Simulation summary

Compound, Space group, Case, Theory, Remark, Result
zinc silicon nitride, "R3m, No. 160", P = 6 GPa, GW (G0W0 from r²SCAN), -, theoretical minimum direct band gap 2.397 eV
Rb2LuInI6, "Fm-3m, No. 225", -, r2SCAN, -, average volume per atom 49 Å3/atom
monoclinic arsenic triselenide, -, -1% [001] uniaxial strain, r²SCAN+rVV10, -, strain energy 0.661 meV per atom; applied uniaxial stress (σ > 0 for tension) -0.800 GPa
Hg2B, P-3m1, -, LDA, -, average volume per atom 17 Å3/atom
Y2Rh2In, "Immm, No. 71", -, PET-OMat-S (machine-learned potential), -, min. optical phonon freq. at Γ (imag. as negative) 84.05 cm^-1
Ca2PtAuN, "P4/mmm, No. 123", lattice fixed to that of Ca2NiAuN, LDA, -, density of states within about 0.2 eV of the Fermi energy 0.289 states/eV per atom
Y4Te3Se3S, "C2, No. 5", -, r2SCAN, -, theoretical energy gap 1.7 eV
Ta2CSe2, "C2/m, No. 12", -, BEEF-vdW, -, density of states within about 0.4 eV of the Fermi energy 0.213 states/eV per atom
Nb3MoS8, R3m, -1.5% biaxial strain in the (0001) plane, HSE06+D3(BJ), -, density of states within about 0.4 eV of the Fermi energy 0.431 states/eV per atom; strain energy 7.358 meV per atom; mean in-plane stress (negative in compression) -4.606 GPa
SrThCl6, "R-3, No. 148", -, HSE06, -, theoretical minimum direct band gap 6.741 eV
CaRhAl5, "P4/mmm, No. 123", -, HSE06, -, "elastic tensor component C33 158.6 GPa; elastic tensor component C44 77.59 GPa; Poisson's ratio (Hill) 0.193; speed of sound (longitudinal, polycrystalline) 6.933 km s⁻¹; shear sound speed (polycrystalline) 4.276 km s⁻¹; θ_D from elastic constants 534.8 K"
BaSr2CaSe4, "P2/m, No. 10", -2% [100] uniaxial strain, PET-OMAD-S+D3(BJ) (machine-learned potential), -, strain energy 2.061 meV per atom; applied uniaxial stress (σ > 0 for tension) -1.125 GPa
TiAgCu4, F-43m, -, PBEsol+DMFT, -, maximum dynamically screened moment of a d shell in the paramagnetic state 0.303 μB; largest equal-time local magnetic moment of any d shell 1.714 μB; quasiparticle mass renormalization 1.150
Ti3VNiZn, "Imm2, No. 44", -, HSEsol, doubtful: it relaxed to a cell whose proportions differ from the given one's by over 8%, "density of states within about 0.4 eV of the Fermi energy 0.584 states/eV per atom; energy of mixing ΔE_mix (reference states: Ti4NiZn and V4NiZn, both in space group P4/mmm) 63.04 meV per atom"
In5Cl2Br3, "C2/m, No. 12", -, PBEsol, doubtful, average high-frequency dielectric constant 7.035; zero-frequency electronic refractive index (directional average) 2.652
InB4PAs4, "I-4, No. 82", -, PET-OMAD-S (machine-learned potential), -, average volume per atom 15 Å3/atom
CuAu2PdIn, P3m1, -, LDA, -, ΔE_f 0.0 eV per atom
InAl2BP4, "Amm2, No. 38", -, PBEsol, -, average volume per atom 19 Å3/atom
ScY2AlN4, "R-3m, No. 166", -, HSE06, -, theoretical minimum direct band gap 2.370 eV
LaMo2Si2C, "P4/mmm, No. 123", +0.8% [110] uniaxial strain, HSE06, -, density of states within about 0.2 eV of the Fermi energy 0.331 states/eV per atom; strain energy 0.860 meV per atom; applied uniaxial stress (σ > 0 for tension) 2.071 GPa
Hf2SnS6, P-3m1, at 0.5 GPa, HSE06+D3, -, min. optical phonon freq. at Γ (imag. as negative) 16.23 cm^-1
Cu2GaAlO4, "Pmma, No. 51", -, PBEsol, without LO-TO splitting, ω_max(Γ) 770 cm^-1
Ba2Ag2Al, "Immm, No. 71", -, HSE06, -, theoretical energy gap 0.0 eV
B2 CoGa, "Pm-3m, No. 221", -, LDA, without LO-TO splitting, ω_max(Γ) 249 cm^-1
quaternary Heusler MnCoNiAl, -, -, MS-PBEl, -, average volume per atom 12 Å3/atom
TaNb2Au6Ga3, "Cmmm, No. 65", -, TM, doubtful: it includes the strain energy of another functional's geometry, "energy of mixing ΔE_mix (reference states: NbAu2Ga and TaAu2Ga, both in space group P4/mmm) -0.968 meV per atom"
Ag2CdSiSeTe3, "Cm, No. 8", -, LDA, -, ΔE_f -0.1 eV per atom
In3Ga2AlP6, "P-4m2, No. 115", lattice fixed to that of In3Ga2AlAs6, HSE06, -, theoretical energy gap 1.3 eV
MgHfF6, "C2/m, No. 12", lattice fixed to that of MgTiF6, Hartree-Fock, -, theoretical energy gap 19.8 eV
Cd2Zn3STe4, "R3m, No. 160", -, r²SCAN+rVV10+SOC, -, average volume per atom 29 Å3/atom
InGaTe2, "I4/mcm, No. 140", -, BEEF-vdW, without LO-TO splitting, ω_max(Γ) 214 cm^-1
Sc3Au2Zn, P4/mmm, -, PBEsol, -, "elastic tensor component C33 126.8 GPa; elastic tensor component C44 60.16 GPa; Poisson's ratio (Hill) 0.324; speed of sound (longitudinal, polycrystalline) 4.231 km s⁻¹; shear sound speed (polycrystalline) 2.158 km s⁻¹; θ_D from elastic constants 271.9 K"